Simulation summary

At the PET-OMat-S (machine-learned potential) level, ordered Al0.8Ga0.2As (Imm2) shows a ΘD (elastic) of 369.6 K.
According to PBEsol, Ca4MgTe5 (R-3m) has a ΘD (elastic) of 251.5 K.
At the PET-OMAD-S (machine-learned potential) level, Ga3AlP3Sb (R3m) shows a ΘD (elastic) of 360.0 K.
At the PBEsol level, CuCdAlS3 (Cm) shows a ΘD (elastic) of 316.0 K.
According to optB88-vdW, CsCaP (P4/nmm) has a ΘD (elastic) of 207.2 K.
According to PBEsol, CdMg3O4 (Cmmm) has a ΘD (elastic) of 651.2 K.
At the PBEsol level, In2GaN3 (Pm) shows a ΘD (elastic) of 425.9 K.
At the PBEsol level, AuCu2Zn (I-4m2) shows a ΘD (elastic) of 255.8 K.
According to PBEsol, Pd3Cu2Ge (Cmmm) has a ΘD (elastic) of 331.7 K.
According to r2SCAN, BaMg2Sb2 (Fddd) has a ΘD (elastic) of 216.3 K.
According to vdW-DF3-opt2, Hf2WAu (P4/mmm) has a ΘD (elastic) of 234.9 K.
At the PBEsol level, RaPdCl6 (R-3m) shows a ΘD (elastic) of 173.4 K.